| Formula | System | Functional | Remark | Shortest Zn–O bond length [angstrom] | Longest Zn-O bond distance [angstrom] | Zinc–chlorine bond distance to the adsorbate [angstrom] |
|---|---|---|---|---|---|---|
| clean (101̄0) surface of wurtzite ZnO | surface Zn atom (bonded to 3 O, and to Cl of the adsorbate; 0.1 Å below the adsorbate-free surface's top heavy atom) beside the adsorbed product of the step Si2Cl6 → SiCl3* + SiCl3* (SiCl3 = trichlorosilyl), adsorbate coverage of 0.75 per nm² | r2SCAN+rVV10 | the product may have lower forms | 1.88 | 1.98 | 2.42 |